Calculated properties

rev-vdW-DF2//r²SCAN+rVV10 gives InMe3 adsorbed on bare rutile SnO2(110) (coverage 0.78 per nm², reacted: split into InC2H6 (on O) and CH3 (on O), 1 In-C bond opened) (remark: not checked against measurements; electrons probably enter the slab's conduction band, so it's sensitive to the cell and method; depends on the slab's thickness) an E$_{ads}$ for reactive adsorption from the gas phase (negative if exothermic) of -3.52 eV.
HSE06-D3//r²SCAN+rVV10 gives SiH$_{2}$I$_{2}$ on the bare (101) surface of anatase TiO$_{2}$ (coverage 0.86 per nm², reacted: split into SiH2I (on O and Ti) and I (on Ti), 1 I-Si bond opened) (remark: not checked against measurements; other products may be lower) an E$_{ads}$ for reactive adsorption from the gas phase (negative if exothermic) of -1.95 eV.
RPBE-D3//r²SCAN+rVV10 gives CF$_{3}$ on (2×1) Si$_{0.5}$Ge$_{0.5}$(100) with the dimer dangling bonds saturated by hydrogen, one H per dimer atom (coverage 0.82 per nm², reacted: CHF3 (with H from the surface, unbound)) (remark: not checked against measurements; one random arrangement of the alloy; other products may be lower) an E$_{ads}$ for reactive adsorption from the gas phase (negative if exothermic) of -1.70 eV.
ωB97M-V//r²SCAN+rVV10 gives Hf(OEt)4 adsorbed on dried amorphous SiO2, with strained, exposed Si and 1.4 free OH per nm² (coverage 0.34 per nm², reacted: split into HfC6H15O3 (on O and Si) and C2H5O (on Si), 1 Hf-O bond opened) (remark: the same calculation in r2SCAN+rVV10 missed its lab check; one small patch, and a learned potential made the glass; counts from the monomer, though the vapour can be largely dimers; the surface is metastable, as it has a lower form; other products may be lower) an E$_{ads}$ for reactive adsorption from the gas phase (negative if exothermic) of -5.63 eV.
HSE06-D3//r²SCAN+rVV10 gives HI adsorbed on Si(100)-(2×1) with one OH and one H per dimer, all OH on the same side of the row (coverage 0.85 per nm², reacted: split into I (on Si) and H (on Si), 1 I-H bond opened) (remark: not checked against measurements; other products may be lower) an E$_{ads}$ for reactive adsorption from the gas phase (negative if exothermic) of -0.63 eV.
rev-vdW-DF2 gives 1,3-dimethylimidazol-2-ylidene adsorbed on Ru(0001), with a full layer of H in fcc hollows (coverage 0.99 per nm², reacted: C5H9N2 (with H from the surface, unbound)) (remark: not checked against measurements; other products may be lower) an E$_{ads}$ for reactive adsorption from the gas phase (negative if exothermic) of -1.63 eV.
r²SCAN+rVV10 predicts that MoCl$_{5}$ on clean RuO$_{2}$(110) (coverage 0.85 per nm², reacted: split into MoCl3 (on O and Ru) and 2 × Cl (on Ru), 2 Mo-Cl bonds opened) (remark: this method missed its lab check; the slab's magnetism is unchecked; the slab's magnetism is probably much exaggerated; other products may be lower) has an E$_{ads}$ for reactive adsorption from the gas phase (negative if exothermic) of -4.17 eV.
r²SCAN+rVV10 gives an otherwise bare NiAl(110) slab with adsorbed acetic acid (coverage 1.08 per nm², reacted: split into C2H3O (on Al and Ni) and OH (on Al and Ni), 1 C-O bond opened) (remark: this method missed its lab check; other products may be lower) an E$_{ads}$ for reactive adsorption from the gas phase (negative if exothermic) of -1.25 eV.
HSE06-D3//r²SCAN+rVV10 predicts that adsorbed N$_{2}$O on 4H-SiC(0001):H with every surface Si site bearing one H (coverage 1.02 per nm², reacted: split into N2 (unbound) and OH (with H from the surface, on Si), 1 N-O bond opened) (remark: not checked against measurements; other products may be lower) has an E$_{ads}$ for reactive adsorption from the gas phase (negative if exothermic) of -4.10 eV.
vdW-DF2 predicts that NiCp2 adsorbed on bare TiN(100) (coverage 0.86 per nm², reacted: split into NiC5H5 (on N) and C5H5 (on Ti), 5 Ni-C bonds opened) (remark: the same calculation in r2SCAN+rVV10 missed its lab check; other products may be lower) has an E$_{ads}$ for reactive adsorption from the gas phase (negative if exothermic) of -2.04 eV.
rev-vdW-DF2//r²SCAN+rVV10 predicts that HCl adsorption on GaAs(110) bearing Ga–OH and As–H terminations, one per top atom (coverage 0.74 per nm², reacted: split into Cl (on Ga) and OH2 (with OH from the surface, unbound), 1 Cl-H bond opened) (remark: not checked against measurements; the surface is metastable, as it has a lower form) has an E$_{ads}$ for reactive adsorption from the gas phase (negative if exothermic) of -1.25 eV.
r²SCAN+rVV10 predicts that B$_{2}$H$_{6}$ on Ir(111) bearing a (2×2) quarter layer of O at fcc sites (coverage 0.98 per nm², reacted: split into B2H4 (on Ir and O) and 2 × H (on Ir), 2 B-H bonds opened) (remark: not checked against measurements; other products may be lower) has an E$_{ads}$ for reactive adsorption from the gas phase (negative if exothermic) of -2.37 eV.